DFT results

cubic Bi1 Li1 Mg1 in No. 216 by a learned potential, harmonic, on a structure that the potential relaxed and DFT didn't => minimum optical mode frequency at Γ from a machine-learning force field (MLFF, imaginary modes negative) 201 cm-1, MLIP highest zone-center phonon frequency without the non-analytical correction 257 cm-1, minimum phonon frequency over cell-doubling q-points with a machine-learned interatomic potential (negative values denote imaginary frequencies) 43 cm-1, imaginary soft-mode frequency from an ML potential (most negative value, 0 if none) 0 cm-1, maximum phonon frequency (machine-learning potential) 335 cm-1, MLIP-predicted mean phonon wavenumber 179 cm-1
chalcopyrite ZnGeSb₂ in No. 122 by r²SCAN with spin-orbit coupling => E_inv (r2SCAN, negative for inverted bands) 0.05 eV
tetragonal Ga2 Mn1 N4 Sn1 in No. 121 by hybrid DFT (HSE06) => calculated band gap 1.3 eV
ZnNb4Se8 in F-43m, start: r²SCAN, carriers: electrons by G0W0@r²SCAN, with spin-orbit coupling where it matters, averaged at 300 K, over all directions => mean effective mass of conduction electrons from one-shot GW 1.85 m_e
orthorhombic Er1 S2 Sc1 Se1 in No. 62 by DFT (r2SCAN) (remark: 4f levels left out) => calculated band gap 1.8 eV
orthorhombic Cu1 Ge3 N4 in No. 41 by hybrid DFT (HSE06) => calculated band gap 1.7 eV
tetragonal Ag7 Br7 Cl1 I1 O2 Y2 in No. 107 by DFT (r2SCAN) => shear modulus 13 GPa, Young's modulus 36 GPa
rhombohedral Bi8 Se1 Sn1 in No. 166 by r²SCAN+rVV10 => intermediate principal plasma energy normalized to the largest 1, fraction of incident solar radiation absorbed by a flat surface 5 %, visible light transmittance of a film 10 nm thick 23 %, plasmonic quality factor −ε1/ε2 at 633 nm 6.70, power reflection coefficient at 633 nm 95 %, reflectivity difference ΔR between polarisations at λ = 633 nm 1 points
orthorhombic silver(I) tricyanomethanide (AgC₄N₃) in No. 46, (110)-oriented surface by r²SCAN+rVV10 => surface energy per unit area 0.3 J m⁻²
Ti4Ag9C3 in P2/m by DFT-PBEsol => cell volume per atom 14 Å³ per atom
rhombohedral Bi1 Dy3 K4 S8 in No. 166 by DFT (r2SCAN) => cell volume per atom 26 Å³ per atom
FeNi9 in P4/m by DFT-PBEsol => electron-phonon resistivity at 300 K along the direction of highest conductivity 1.99 uOhm cm, mean current spin polarization ⟨P⟩ (e-ph scattering only) 92 %, magnitude of the mean phonon-limited current spin polarization 92 %, maximum spin polarization of the phonon-limited current over all directions 93 %